First-principles data

We ran GGA-PBEsol on Sn2InTe3 (P-3m1) and found that its shear modulus of elasticity is 19 GPa and its tensile modulus is 49 GPa.
When Fe2La2Te5 (Cmc21) is calculated with r2SCAN meta-GGA, the shear modulus of elasticity is 26 GPa and the tensile modulus is 66 GPa.
We ran r²SCAN+rVV10 on ZnBe3Ta2 (R-3m) and found that its shear modulus of elasticity is 134 GPa and its tensile modulus is 320 GPa.
When BiPdSe (P213) is calculated with GGA-PBEsol, the shear modulus of elasticity is 31 GPa and the tensile modulus is 84 GPa.
When Y2Co2Zn (Immm) is calculated with r2SCAN meta-GGA, the shear modulus of elasticity is 31 GPa and the tensile modulus is 82 GPa.
When ZnAg2SiO4 (Pc) is calculated with r2SCAN meta-GGA, the shear modulus of elasticity is 18 GPa and the tensile modulus is 52 GPa.
When Al3LuC3 (P63/mmc) is calculated with r2SCAN meta-GGA, the shear modulus of elasticity is 152 GPa and the tensile modulus is 353 GPa.
We ran r2SCAN meta-GGA on TlFe2Sc6 (Immm) and found that its shear modulus of elasticity is 38 GPa and its tensile modulus is 95 GPa.
We ran r2SCAN meta-GGA on In2AsTe (P4/mmm) and found that its shear modulus of elasticity is 34 GPa and its tensile modulus is 86 GPa.
We ran r²SCAN+rVV10 on baddeleyite-type NbON (P21/c) and found that its shear modulus of elasticity is 126 GPa and its tensile modulus is 328 GPa.
We ran r2SCAN meta-GGA on RaGa4O7 (Pnma) and found that its shear modulus of elasticity is 30 GPa and its tensile modulus is 77 GPa.
When CaCr2O(PO4)2 (Pnma) is calculated with r²SCAN+U, the shear modulus of elasticity is 61 GPa and the tensile modulus is 153 GPa.
When Mn6Fe2Co (Amm2) is calculated with r2SCAN meta-GGA, the shear modulus of elasticity is 63 GPa and the tensile modulus is 154 GPa.
When GaPtCa (Pnma) is calculated with r2SCAN meta-GGA, the shear modulus of elasticity is 25 GPa and the tensile modulus is 70 GPa.
We ran r2SCAN meta-GGA on BaSr3O4 (Pm-3m) and found that its shear modulus of elasticity is 52 GPa and its tensile modulus is 130 GPa.
We ran r2SCAN meta-GGA on Cu2GeTe2Se (Cmc21) and found that its shear modulus of elasticity is 26 GPa and its tensile modulus is 68 GPa.